First-principles data

Ti2W10Al3Cu intermetallic (#42) by EAM (force field) → energy of mixing from TiW5Al2 and TiW5Cu2 in the P-4m2 structure -2.389 meV/atom